DFT results

Measurements on unstrained AlAs (F-43m) find a band gap of 2.15 eV (300 K). According to GW (G0W0 from LDA), zincblende aluminum arsenide (biaxial ε_∥ = -2%, (001) plane) has a computed electronic band gap of 1.8 eV.

Measurements on SrTiO3 (Pm-3m) find a band gap of 3.2 eV (cubic perovskite). At the optB88-vdW level, cubic strontium titanate shows a computed electronic band gap of 1.8 eV.

At the r²SCAN level, Zr2BiNaO6 [R3] (+2% (10-10) biaxial strain, out-of-plane dimension fixed) shows a computed electronic band gap of 3.9 eV.

At the PBE0@PBE level, Ga3PAs2 [Imm2] shows a computed electronic band gap of 2.1 eV.

According to r²SCANh, V2HgP4O14 [P-1] (biaxial ε_∥ = -3%, (010) plane) has a computed electronic band gap of 1.2 eV.

At the PBEsol level, Al8Mn4Lu [I4/mmm] (applied [110]–[001] shear of +2.4%) shows a computed electronic band gap of 0.0 eV.

According to PBE, TiTa2C3 [P-3m1] (-1.2% uniaxial strain parallel to [0001]) has a computed electronic band gap of 0.0 eV.

At the r²SCAN level, Al3Ga3In2N8 [Pm] (Pm-ordered, unlike-pair fraction 43%) shows a computed electronic band gap of 1.4 eV.